- CaHf2SiO7 [Cmcm], substitutional chlorine on the oxygen site: the study of a defect (r²SCAN, against HSE06's band edges, with one trapped carrier's self-interaction removed) defect formation energy E_f (E_F at midgap, most favorable chemical potentials) 2.20 eV
- BiO2 (bismuth dioxide) [C2/c], ion: O, by: vacancy, directions: 1: r²SCAN+rVV10 (on a learned potential's structures, which DFT didn't relax again where its forces were small, with any size correction from that potential's own relaxations) (remark: here with no correction for the supercell's size) E_m(V_O) along the lowest-barrier path 0.46 eV
- Sr2SnGe3(PO4)6 [Cm]: r²SCANh magnetization M 0.00 μB per atom
- Ag4FeIr3(SO4)8 [C2/m]: HSE06 hybrid DFT calculated E_g 1.69 eV